{"compound": "gaseous BCl3(NMe3)", "system": "name: trichloro(trimethylamine)boron", "method": "ωB97M-V//ωB97X-D3(BJ)", "remark": "the ion is at best metastable", "B 2p share of the extra electron's orbital in the fragmented anion [%]": 43, "Cl 3p share of the extra electron's orbital in the fragmented anion [%]": 27, "B 2s share of the extra electron's orbital in the fragmented anion [%]": 18, "share of the extra electron's orbital in the fragmented anion that lies outside the free atoms' occupied shells [%]": 11, "root-mean-square radius of the extra electron's orbital in the fragmented anion [Å]": 1.8}
{"compound": "gaseous BCl3(NH3)", "system": "name: amminetrichloroboron", "method": "ωB97M-V//ωB97X-D3(BJ)", "remark": "the ion is at best metastable", "B 2p share of the extra electron's orbital in the fragmented anion [%]": 42, "Cl 3p share of the extra electron's orbital in the fragmented anion [%]": 26, "B 2s share of the extra electron's orbital in the fragmented anion [%]": 18, "share of the extra electron's orbital in the fragmented anion that lies outside the free atoms' occupied shells [%]": 12, "root-mean-square radius of the extra electron's orbital in the fragmented anion [Å]": 1.9}